Calculated properties

1. the aqueous reaction NH2OH + GeH2(OH)(SiH3) → GeH2(OH)(ONH2) + SiH4, undissociated molecules at 1 mol/L in pure water, no explicit solvent: r2SCAN-D4/SMD//B3LYP-D4 (remark: checked against only a few measurements) Gibbs energy of reaction at 25 °C -25.4 kJ/mol
2. non-crystalline In-Ga oxide of metal composition In:Ga = 1:5, O atom (bonded to 2 Ga; to 3 Ga without the defect; 3.04 Å from the defect) at interstitial H (charge +1; as a hydroxyl; nearest metals Ga at 2.3 Å, Ga at 2.5 Å, Ga at 2.5 Å, Ga at 2.7 Å and Ga at 3.2 Å): r²SCAN (remark: not checked against measurements; a learned potential made the glass; without the cell's charged background, about 0.2 eV higher per unit of positive charge; with the core hole its sign may differ) initial-state O 1s binding-energy shift (relative to its element's mean in the defect-free film) -0.70 eV, initial-state O 1s binding-energy shift (relative to the same atom without the defect) -0.71 eV
3. reactant complex of the gas-phase abstraction Ru(CH2CHCH2)2(cod) + H → Ru(cyclo[CH2CH2CHCHCH2CHCHCH])(CH2CHCH2)2 + H2, doublet; cod: 1,5-cyclooctadiene: ωB97X-D3(BJ) C-H distance (bond that the reaction breaks) 1.10 Å, C-H Mayer bond order (bond that the reaction breaks) 0.94, H-H distance (bond that the reaction forms) 2.44 Å, H-H Mayer bond order (bond that the reaction forms) 0.00
4. zinc-blende InSb, Se-for-Sb substitution (Se_Sb): r2SCAN+rVV10 with HSE06 band edges + a hydrogenic model with r2SCAN's band mass (remark: an unsure finite-size correction; spin-orbit coupling matters here, and is left out; this method missed its lab check) transition level above valence band (+1/0) 0.36 eV, transition level below conduction band (+1/0) 0.00 eV
5. an O vacancy near the interface of amorphous La2O3 on amorphous SiO2, 1.2 Å into the amorphous SiO2 from interface 1, total charge +1, reaction: Si-H-Si → Si-Si + H on a nearby anion: HSE06 + transition-state theory with a kT/h prefactor (remark: one path at one site in one model; not checked against measurements) log10 of the zero-point-corrected forward rate per second (at 125 °C) -11.8, log10 of the zero-point-corrected forward rate per second (at 400 °C) -1.5
6. IrCl3 on Si-terminated IrSi(011) (cell axes b < a < c) pre-covered with 8.3 I/nm², A = 1.57 nm²: rev-vdW-DF2 (remark: the layer rearranges into a higher form than its reference, and a lower one may exist; it may split as it lands) shortest bond from adsorbate Ir to surface Si 2.29 Å, shortest bond from adsorbate Ir to surface Ir 2.80 Å, shortest bond from adsorbate Cl to surface Si 2.38 Å, longest Ir-Cl bond length within the adsorbate 2.57 Å
7. amorphous Si28B24N54C8H10 cell representing SiBCN with 8 at.% H, reaction B-C + CH3OH → B-OCH3 + H-C of one molecule with one B-C bond, at one 1.55 Å bond taken as typical, where the attacked boron bonds to 2 N and 1 C and the departing carbon to 2 B and 2 Si, making angles of 99°, 111° and 118° with the bond: r2SCAN+rVV10 (remark: this method missed its lab check on reaction energies; the glass is a bond-switching model; this glass's gap and easiest reactions may be those of defects) reaction energy (from the free gas and the empty glass, negative if favourable) -0.08 eV
8. Al(CH3CH(CH2)CH3)3 adsorbed on Al/Ni-terminated NiAl(110) precovered with 3.0 (EtCp) per nm², 1.64 nm² cell: RPBE//rev-vdW-DF2 (remark: the same calculation in rev-vdW-DF2 missed its lab check on clean surfaces) adsorption energy (negative if bound) 0.68 eV